First-principles data

We ran DFT-r2SCAN on Sc₂VAsO₈ in #119 and found that its atomic volume is 11.7 A^3/atom.

When Ir₂Zn₂Ga in #127 is calculated with HSE12s, the near-Fermi-level density of states (DOS, window half-width ≈ 0.4 eV) is 0.201 states/eV per atom.

We ran DFT-HSE06 on Al_Ga⁰ in BeGaAlTe₄ in #82 (35-atom host supercell) and found that its calculated largest energy gap near the Fermi level is 1.860 eV and its calculated E_LUMO − E_HOMO is 1.860 eV.

When Hf_Gd (site 2 of 2) in gadolinium indate (GdInO₃) in #185 (1 out of 6) is calculated with PBEsol+SOC, the calculated largest energy gap near the Fermi level is 1.469 eV and the calculated E_LUMO − E_HOMO is 0.000 eV.